First-principles data

Crystal; Symmetry; System; Functional; Remark; Result
CsYO2; P63/mmc; neutral missing O atom, 32-atom simulation cell, with respect to the elemental phases; DFT (PBE); doubtful: it includes the strain energy of another functional's geometry; ΔEf 6.58 eV
MoSeTe; P-6m2; neutral Te vacancy, 24-atom cell; r2SCAN meta-GGA; -; "calculated widest gap in the density of states around EF 0.259 eV; calculated E_gap (HOMO-LUMO) 0.259 eV"
2H-GeC; -; -; DFT (PBEsol); -; cell volume per atom 11.9 Å3/atom
Si2CGe; R3m; neutral Si-on-Ge antisite, 28-atom simulation cell, with respect to the elemental phases; PBE+D3; -; ΔEf -0.42 eV
TiCrV2O8; C2/m; -; r2SCAN meta-GGA; doubtful: it includes the strain energy of another functional's geometry; CrVO4–TiVO4 mixing energy (Cmcm endmembers as reference) 8.165 meV per atom
ordered TaSe1.5S0.5; P3m1; -; PBE+D3(BJ); -; density of electronic states g(E) within roughly 0.4 eV on either side of the Fermi level 0.483 states/eV per atom
PtPdGeSi; Pm; -; DFT (PBE); -; density of electronic states g(E) within roughly 0.4 eV on either side of the Fermi level 0.288 states/eV per atom
MgAl3; Cmmm; Zn substituting for Al (next to 8 Al and 4 Mg), 1 in 24; DFT (PBE); -; density of electronic states g(E) within roughly 0.4 eV on either side of the Fermi level 0.351 states/eV per atom
L11 NiCu; -; neutral H in an interstitial position, simulation box of 32 atoms; r2SCAN meta-GGA; doubtful: the cells may be in different spin or electronic states, so their differences needn't come from the stated change; density of electronic states g(E) within roughly 0.4 eV on either side of the Fermi level 0.891 states/eV per atom
ordered Sc0.75Al0.25N; Pm-3m; -; r2SCAN meta-GGA; -; "mass density 4.213 g/cm^3; average distance from each atom to its closest neighbor 2.206 Å; unit-cell parameter a 4.412 Å; Sc–neighbour distance averaged over the 6 closest atoms 2.206 Å; Al–neighbour distance averaged over the 6 closest atoms 2.206 Å"
M'-YTaO4; P2/c; Hf substituting for Y, 1 in 4; DFT (PBE); doubtful: it includes the strain energy of another functional's geometry; substitution energy E_sub 2.53 eV
thortveitite-type Cd2As2O7; C2/m; -; PBE+D3; -; calculated minimum vertical band gap 1.847 eV
ordered Al1.5Ga0.5O3; R3; -; DFT (PBEsol); -; "highest Γ-point phonon frequency of the simulation cell 716.3 cm^-1; Al2O3–Ga2O3 mixing energy (R-3c endmembers as reference) 4.701 meV per atom"
Pd2Au3Sb2Si3; P2/m; -; RPBE; -; formation energy 0.02 eV/atom
B2 BeCo; -; (110) surface plane, 3.6 Å slab; rSCAN; -; work function Φ 4.87 eV
ordered Mo3Ga0.5Al0.5; Pm-3; neutral missing Al atom, 32-atom simulation cell, with respect to the elemental phases; DFT (PBEsol); -; ΔEf 3.80 eV